Computed values

crystal; case; method; remark; length of the newly formed H-Si bond in the product [angstrom]; length of the newly formed Sn-Si bond in the product [angstrom]
otherwise clean Si0.5Ge0.5(001)-2×1, strained to the lattice of Si (−2.0%); "reaction SnH3* → SnH2* + H* (decomposition of an adsorbed fragment; the group's H moves to a surface Si atom that is three or more bonds from its site, and its Sn atom bonds to a surface Si atom that is two bonds from its site) at the two atoms of one dimer (Si-SnH3 and Si-H), 2.36 nm² cell"; r2SCAN+rVV10; "a state with two lone dangling bonds may have a lower, spin-polarized form; one random arrangement of the alloy"; 1.49; 2.64